Simulation summary

With rev-vdW-DF2, we obtain for ZrTa₂C₃ (P-3m1) a density of states within about 0.2 eV of the Fermi level of 0.290 states/eV per atom.
Calculations on V3C2F (P-4m2) with WC yield a density of states within about 0.2 eV of the Fermi level of 0.886 states/eV per atom, a spin polarisation near the Fermi level of 16.59 % and a largest spin moment on one atom of 0.539 μB.
Calculations on TiIrGe₂ (Pmn2₁) with SCAN yield a density of states within about 0.2 eV of the Fermi level of 0.563 states/eV per atom.
Calculations on NbWSi₄ (F222) with PBE yield a density of states within about 0.2 eV of the Fermi level of 0.437 states/eV per atom.
With PBE, we obtain for bcc Sb a density of states within about 0.2 eV of the Fermi level of 0.636 states/eV per atom, a mean Fermi velocity of 14.02 10⁵ m/s, a shear modulus (Hill average) of 19.70 GPa, a Young's modulus (Hill average) of 53.06 GPa, a Poisson's ratio (Hill average) of 0.347 and a longitudinal speed of sound in a polycrystal of 3.409 km/s. Measurements on Sb (R-3m) find a shear modulus of 19.61 GPa (polycrystal, 298 K), a Young's modulus of 78 GPa (293 K) and a Poisson's ratio of 0.251. Measurements on Sb (α-As type, R-3m) find a longitudinal speed of sound of 3.14 km/s.
With LDA, we obtain for NbC (F-43m) a density of states within about 0.2 eV of the Fermi level of 0.508 states/eV per atom and a mean Fermi velocity of 5.281 10⁵ m/s.
Calculations on Ge₃Si₂C₃ (P3m1) with PBE yield a density of states within about 0.2 eV of the Fermi level of 0.194 states/eV per atom.
With PBEsol, we obtain for LiO (P4₂/mmc) (with the lattice vectors of AgO) a density of states within about 0.2 eV of the Fermi level of 1.220 states/eV per atom and a mean Fermi velocity of 2.293 10⁵ m/s.
Calculations on WNbS₂Te₂ (P-6m2) with r2SCAN+D3(BJ) yield a density of states within about 0.2 eV of the Fermi level of 0.651 states/eV per atom.
With PBE+D3(BJ), we obtain for Mo₂ReS₅Se (P3m1) a density of states within about 0.2 eV of the Fermi level of 0.361 states/eV per atom, a spin polarisation near the Fermi level of 23.52 % and a largest spin moment on one atom of 0.434 μB.
Calculations on RuCoNiSi₆ (P3m1) with PBEsol yield a density of states within about 0.2 eV of the Fermi level of 0.329 states/eV per atom.
With r2SCAN+rVV10, we obtain for Ti₃S₂Se₂Te₂ (C2/m) a density of states within about 0.2 eV of the Fermi level of 0.274 states/eV per atom.